Calculated properties

Sn2InPd2 (Pmmn) by r2SCAN → Pd 4d partial density of states at the Fermi level per eV per Pd atom 0.18, In 5s partial density of states at the Fermi level per eV per In atom 0.13, In 5p partial density of states at the Fermi level per eV per In atom 0.20, Sn 5s partial density of states at the Fermi level per eV per Sn atom 0.11, Sn 5p partial density of states at the Fermi level per eV per Sn atom 0.27
MgLaB (Cmcm) by r2SCAN → La 5d partial density of states at the Fermi level per eV per La atom 0.98, La 4f partial density of states at the Fermi level per eV per La atom 0.11, B 2p partial density of states at the Fermi level per eV per B atom 0.18
Rh3Ir4Pt2 (C2/m) by r2SCAN → Rh 4d partial density of states at the Fermi level per eV per Rh atom 1.28, Ir 5d partial density of states at the Fermi level per eV per Ir atom 1.14, Pt 5d partial density of states at the Fermi level per eV per Pt atom 0.75
InTl3Se2 (C2/m) by r²SCAN+rVV10 → Tl 6s partial density of states at the Fermi level per eV per Tl atom 0.021, Tl 6p partial density of states at the Fermi level per eV per Tl atom 0.13, In 5s partial density of states at the Fermi level per eV per In atom 0.077, In 5p partial density of states at the Fermi level per eV per In atom 0.13, Se 4p partial density of states at the Fermi level per eV per Se atom 0.070
AlB2-type ZrB2 by r2SCAN → Zr 4d partial density of states at the Fermi level per eV per Zr atom 0.20, B 2p partial density of states at the Fermi level per eV per B atom 0.034
ordered Ta0.5Nb2.5Pt (P-4m2) by r2SCAN → Ta 5d partial density of states at the Fermi level per eV per Ta atom 0.91, Nb 4d partial density of states at the Fermi level per eV per Nb atom 1.36, Pt 5d partial density of states at the Fermi level per eV per Pt atom 0.62
Zn15Au2La2 (R-3m) by r2SCAN → La 5d partial density of states at the Fermi level per eV per La atom 0.92, La 4f partial density of states at the Fermi level per eV per La atom 0.10, Au 5d partial density of states at the Fermi level per eV per Au atom 0.057, Zn 3d partial density of states at the Fermi level per eV per Zn atom 0.007
Ga2VNb (P4/mmm) by r2SCAN → Nb 4d partial density of states at the Fermi level per eV per Nb atom 0.50, V 3d partial density of states at the Fermi level per eV per V atom 0.83, Ga 4s partial density of states at the Fermi level per eV per Ga atom 0.023, Ga 4p partial density of states at the Fermi level per eV per Ga atom 0.098